formula; symmetry; system; functional; remark; result
SrRu2Ge2; I4/mmm; r2SCAN structure; HSE06 + Boltzmann transport with a constant relaxation time; "the same calculation in r2SCAN missed its lab check on Hall coefficients for a constant mean free path; the mean Hall coefficient's sign depends on the scattering that is assumed"; "ordinary weak-field Hall coefficient at 295 K (negative if electron-like) (field along a) -10.2 ×10⁻¹⁰ m³/C; ordinary weak-field Hall coefficient at 295 K (negative if electron-like) (field along c) 17.5 ×10⁻¹⁰ m³/C; ordinary weak-field Hall coefficient at 295 K (negative if electron-like) (averaged over directions) -0.972 ×10⁻¹⁰ m³/C"
SrAu2Si2; I4/mmm; after r2SCAN structural relaxation; LAK + Boltzmann transport with a constant mean free path; the same calculation in r2SCAN missed its lab check; "ordinary weak-field Hall coefficient at 295 K (negative if electron-like) (field along a) 0.302 ×10⁻¹⁰ m³/C; ordinary weak-field Hall coefficient at 295 K (negative if electron-like) (field along c) -1.15 ×10⁻¹⁰ m³/C; ordinary weak-field Hall coefficient at 295 K (negative if electron-like) (averaged over directions) -0.182 ×10⁻¹⁰ m³/C"
ThCr2Si2-type SrCo2Si2; -; after r2SCAN structural relaxation; LAK + Boltzmann transport with a constant relaxation time; "the same calculation in r2SCAN missed its lab check on Hall coefficients for a constant mean free path; the mean Hall coefficient's sign depends on the scattering that is assumed"; "ordinary weak-field Hall coefficient at 295 K (negative if electron-like) (field along a) 5.05 ×10⁻¹⁰ m³/C; ordinary weak-field Hall coefficient at 295 K (negative if electron-like) (field along c) -2.06 ×10⁻¹⁰ m³/C; ordinary weak-field Hall coefficient at 295 K (negative if electron-like) (averaged over directions) 2.68 ×10⁻¹⁰ m³/C"
LuZn3; Pnma; structure optimized with r2SCAN, axes chosen so that c > a > b; r²SCAN + Boltzmann transport with a constant relaxation time; "this method missed its lab check on Hall coefficients for a constant mean free path; a component's sign depends on the scattering that is assumed"; "ordinary weak-field Hall coefficient at 295 K (negative if electron-like) (field along a) 5.71 ×10⁻¹⁰ m³/C; ordinary weak-field Hall coefficient at 295 K (negative if electron-like) (field along b) 0.193 ×10⁻¹⁰ m³/C; ordinary weak-field Hall coefficient at 295 K (negative if electron-like) (field along c) 4.20 ×10⁻¹⁰ m³/C; ordinary weak-field Hall coefficient at 295 K (negative if electron-like) (averaged over directions) 3.37 ×10⁻¹⁰ m³/C"
Ni2Ga3; P-3m1; after r2SCAN structural relaxation; r²SCAN + Boltzmann transport with a constant mean free path; this method missed its lab check; "ordinary weak-field Hall coefficient at 295 K (negative if electron-like) (field along a) 1.72 ×10⁻¹⁰ m³/C; ordinary weak-field Hall coefficient at 295 K (negative if electron-like) (field along c) 3.08 ×10⁻¹⁰ m³/C; ordinary weak-field Hall coefficient at 295 K (negative if electron-like) (averaged over directions) 2.17 ×10⁻¹⁰ m³/C"
HfMoGe; Pnma; structure optimized with r2SCAN, axes chosen so that c > a > b; r²SCAN + Boltzmann transport with a constant mean free path; "this method missed its lab check; a component's sign depends on the scattering that is assumed; the bands' parts of the mean Hall coefficient nearly cancel, so unequal scattering could change even its sign"; "ordinary weak-field Hall coefficient at 295 K (negative if electron-like) (field along a) 0.365 ×10⁻¹⁰ m³/C; ordinary weak-field Hall coefficient at 295 K (negative if electron-like) (field along b) -3.99 ×10⁻¹⁰ m³/C; ordinary weak-field Hall coefficient at 295 K (negative if electron-like) (field along c) -1.18 ×10⁻¹⁰ m³/C; ordinary weak-field Hall coefficient at 295 K (negative if electron-like) (averaged over directions) -1.60 ×10⁻¹⁰ m³/C"
LiMgPdSb; F-43m; after r2SCAN structural relaxation; HSE06 + Boltzmann transport with a constant relaxation time; "the same calculation in r2SCAN missed its lab check on Hall coefficients for a constant mean free path; the lattice has imaginary phonons at 295 K in one or more functionals"; ordinary weak-field Hall coefficient at 295 K (negative if electron-like) 36.3 ×10⁻¹⁰ m³/C
CuAu-type MgIn; -; after r2SCAN structural relaxation; PBEsol + Boltzmann transport with a constant mean free path; "the same calculation in r2SCAN missed its lab check; the mean Hall coefficient's sign depends on the scattering that is assumed"; "ordinary weak-field Hall coefficient at 295 K (negative if electron-like) (field along a) -0.350 ×10⁻¹⁰ m³/C; ordinary weak-field Hall coefficient at 295 K (negative if electron-like) (field along c) -0.101 ×10⁻¹⁰ m³/C; ordinary weak-field Hall coefficient at 295 K (negative if electron-like) (averaged over directions) -0.267 ×10⁻¹⁰ m³/C"
LuPd2Sn; Fm-3m; after r2SCAN structural relaxation; HSE06 + Boltzmann transport with a constant relaxation time; the same calculation in r2SCAN missed its lab check on Hall coefficients for a constant mean free path; ordinary weak-field Hall coefficient at 295 K (negative if electron-like) 2.96 ×10⁻¹⁰ m³/C
Cu2ZrIn; Fm-3m; r2SCAN structure; LAK + Boltzmann transport with a constant mean free path; the same calculation in r2SCAN missed its lab check; ordinary weak-field Hall coefficient at 295 K (negative if electron-like) -2.19 ×10⁻¹⁰ m³/C
ScCo2Si2; I4/mmm; -; r²SCAN + Boltzmann transport with electron-phonon scattering; this method missed its lab check on Hall coefficients for a constant mean free path; "ordinary weak-field Hall coefficient at 295 K (negative if electron-like) (field along a) 4.62 ×10⁻¹⁰ m³/C; ordinary weak-field Hall coefficient at 295 K (negative if electron-like) (field along c) 3.16 ×10⁻¹⁰ m³/C; ordinary weak-field Hall coefficient at 295 K (negative if electron-like) (averaged over directions) 4.13 ×10⁻¹⁰ m³/C; phonon-limited Hall mobility at 295 K (from the means over directions) 30 cm²/(V s)"
L12 YPd3; Pm-3m; after r2SCAN structural relaxation; HSE06 + Boltzmann transport with a constant mean free path; the same calculation in r2SCAN missed its lab check; ordinary weak-field Hall coefficient at 295 K (negative if electron-like) 1.27 ×10⁻¹⁰ m³/C
CaRu2P2; I4/mmm; after r2SCAN structural relaxation; LAK + Boltzmann transport with a constant relaxation time; the same calculation in r2SCAN missed its lab check on Hall coefficients for a constant mean free path; "ordinary weak-field Hall coefficient at 295 K (negative if electron-like) (field along a) 3.37 ×10⁻¹⁰ m³/C; ordinary weak-field Hall coefficient at 295 K (negative if electron-like) (field along c) -1.69 ×10⁻¹⁰ m³/C; ordinary weak-field Hall coefficient at 295 K (negative if electron-like) (averaged over directions) 1.68 ×10⁻¹⁰ m³/C"
Cu4Al; P213; after r2SCAN structural relaxation; r²SCAN + Boltzmann transport with a constant mean free path; "this method missed its lab check; the mean Hall coefficient's sign depends on the scattering that is assumed"; ordinary weak-field Hall coefficient at 295 K (negative if electron-like) 3.17 ×10⁻¹⁰ m³/C
ScPdSn; P-62c; after r2SCAN structural relaxation; HSE06 + Boltzmann transport with a constant relaxation time; "the same calculation in r2SCAN missed its lab check on Hall coefficients for a constant mean free path; a component's sign depends on the scattering that is assumed; so anisotropic that a polycrystal's value can lie far from the mean"; "ordinary weak-field Hall coefficient at 295 K (negative if electron-like) (field along a) -7.70 ×10⁻¹⁰ m³/C; ordinary weak-field Hall coefficient at 295 K (negative if electron-like) (field along c) 11.1 ×10⁻¹⁰ m³/C; ordinary weak-field Hall coefficient at 295 K (negative if electron-like) (averaged over directions) -1.44 ×10⁻¹⁰ m³/C"
Hf2Hg; I4/mmm; -; PBEsol + Boltzmann transport with electron-phonon scattering; "the same calculation in r2SCAN missed its lab check on Hall coefficients for a constant mean free path; the lattice has imaginary phonons at 295 K in one or more functionals"; "ordinary weak-field Hall coefficient at 295 K (negative if electron-like) (field along a) 0.523 ×10⁻¹⁰ m³/C; ordinary weak-field Hall coefficient at 295 K (negative if electron-like) (field along c) 0.919 ×10⁻¹⁰ m³/C; ordinary weak-field Hall coefficient at 295 K (negative if electron-like) (averaged over directions) 0.655 ×10⁻¹⁰ m³/C; phonon-limited Hall mobility at 295 K (from the means over directions) 1.1 cm²/(V s)"